CuIrHfSc (1 1 0) surface (F-43m), film 11.4 angstroms in thickness
functional: vdW-DF3-opt2
calculated band gap: 0.00 eV

Nb₃CoS₆ (P6₃22), Sb replacing Nb (site 1 of 2), 1/12 substitution
functional: r²SCAN+SOC
remark: doubtful: it includes the strain energy of another functional's geometry
substitution energy: 5.53 eV

PdIr₂Y₄ (10-11) surface (R-3m), film 12.3 angstroms in thickness
functional: LDA
work function: 3.09 eV

orthorhombic AlLuO₃ (0 0 1) surface, film 7.6 angstroms in thickness
functional: r²SCAN
electron affinity: 2.49 eV

AgCu₃Pt₆W₂ (I4mm)
functional: LDA
remark: doubtful: it includes the strain energy of another functional's geometry
energy of formation: -0.17 eV/atom

HgCd₄S₄Se (11-20) surface (R3m), film 6.2 angstroms in thickness
functional: HISS+SOC
calculated smallest direct gap: 2.754 eV

PdCoZr₄ (P4/mcc), neutral Pd vacancy, 24-atom simulation cell
functional: HSE06
density of states within about 0.4 eV of the Fermi level: 0.851 states/eV per atom

B2 AlCo (Pm-3m), Ru replacing Co, 1/16 substitution
functional: MS-PBEl
remark: doubtful: it includes the strain energy of another functional's geometry
substitution energy: -0.37 eV

Cd₅S₃Se₂ (Immm)
functional: PBEsol
calculated band gap: 0.00 eV

PbSiGe₁₆C₂ (Pm)
functional: OFR2
remark: doubtful: it includes the strain energy of another functional's geometry
energy of mixing from SiGe8C and PbGe8C in the R3m structure: 6.516 meV/atom

SrPF (Cmcm)
functional: r²SCAN
volume: 19.2 Å³/atom

Ti₂WSiC₄ (Pm), Ge replacing C (next to 1 Si, 2 Ti and 1 W), 1/16 substitution
functional: r²SCAN
lattice constant a: 5.784 Å
lattice constant b: 3.245 Å
lattice constant c: 10.85 Å
mean distance from the doped site to its 4 nearest neighbours: 2.413 Å
change in volume per atom: 3.132 %

Mn₃Nb₂Ge (R-3m)
functional: PET-OMat-S (machine-learned potential)
energy of formation: -0.29 eV/atom

WBaN₃ (0 1 0) surface (C2/m), film 7.7 angstroms in thickness
functional: HSE06
ionization energy: 3.29 eV

Al₂Ti₅C₃ (R-3m)
functional: r²SCAN
density of states within about 0.4 eV of the Fermi level: 0.327 states/eV per atom

Zn₃Hg₃S₄Se₂ (Pmm2), neutral S on the Se site (next to 4 Hg), 24-atom simulation cell
functional: HISS
calculated widest gap near the Fermi level: 1.411 eV
calculated gap between filled and empty levels: 1.411 eV